tetragonal In$_2$SrSe$_4$ in #97 by MACE-MPA-0 (machine-learned potential) -> formation energy from the elements -1.0 eV atom⁻¹
tetragonal Li$_2$RbCsS$_2$ in #99 by HSE -> formation energy from the elements -1.3 eV atom⁻¹
TaPtAl in F-43m by SevenNet-0 (machine-learned potential) -> formation energy from the elements -0.6 eV atom⁻¹
tetragonal Zn$_3$Au$_4$Zr in #123 by r2SCAN+SOC -> formation energy from the elements -0.3 eV atom⁻¹
tetragonal GePtO$_4$ in #109 by HSE (remark: doubtful: it includes the strain energy of another functional's geometry) -> formation energy from the elements -1.1 eV atom⁻¹
monoclinic Al$_4$InSb$_4$As in #8 by PET-MAD-S 1.6+D3(BJ) (machine-learned potential) -> formation energy from the elements -0.3 eV atom⁻¹
tetragonal SnAg$_2$Au in #119 by GGA-PBEsol -> formation energy from the elements -0.1 eV atom⁻¹
cubic GaCoRuGe in #216 by GGA-PBEsol -> formation energy from the elements -0.3 eV atom⁻¹
monoclinic AgKCsSb in #11 by BEEF-vdW -> formation energy from the elements -0.4 eV atom⁻¹
monoclinic ZrHf$_2$S$_6$ in #8 by r2SCAN+D3(BJ) (remark: doubtful: it includes the strain energy of another functional's geometry) -> formation energy from the elements -1.8 eV atom⁻¹
orthorhombic CuNiPdHf in #47 by LDA -> formation energy from the elements -0.4 eV atom⁻¹
orthorhombic Pd$_3$Ir$_3$Ge$_2$Si in #38 by r²SCAN -> formation energy from the elements -0.3 eV atom⁻¹
tetragonal NiMnPt$_2$Co$_4$Cu$_4$ in #139 by MACE-MPA-0 (machine-learned potential) -> formation energy from the elements 0.0 eV atom⁻¹
CrMoV2 in F-43m, No. 216 by HSE -> formation energy from the elements 0.2 eV atom⁻¹
In2GaAl2N5 in I-4m2 by r2SCAN+D3(BJ)-ATM (remark: doubtful: it includes the strain energy of another functional's geometry) -> formation energy from the elements -0.8 eV atom⁻¹
hexagonal Sc$_4$SbGaN$_2$ in #187 by HSE -> formation energy from the elements -1.3 eV atom⁻¹
YCo2P2 in I4/mmm by SevenNet-l3i5 (machine-learned potential) -> formation energy from the elements -1.1 eV atom⁻¹
rhombohedral LaFClI in #160 by LDA (remark: doubtful: it includes the strain energy of another functional's geometry) -> formation energy from the elements -3.0 eV atom⁻¹
tetragonal K$_2$PI$_5$ in #107 by mBEEF -> formation energy from the elements -0.9 eV atom⁻¹
YIrPO in P4/nmm by rMS-RPBEl (remark: doubtful: it includes the strain energy of another functional's geometry) -> formation energy from the elements -1.9 eV atom⁻¹
orthorhombic ZrHf$_3$CN$_3$ in #71 by LDA (remark: doubtful: it includes the strain energy of another functional's geometry) -> formation energy from the elements -1.9 eV atom⁻¹
orthorhombic NbKS$_3$ in #38 by HSE (remark: doubtful: it includes the strain energy of another functional's geometry) -> formation energy from the elements -1.1 eV atom⁻¹
Cd2SnO4 in Pbam by r2SCAN+D3(BJ) (remark: doubtful: it includes the strain energy of another functional's geometry) -> formation energy from the elements -1.6 eV atom⁻¹
orthorhombic AlIn$_4$P$_4$As in #44 by LDA (remark: doubtful: it includes the strain energy of another functional's geometry) -> formation energy from the elements -0.3 eV atom⁻¹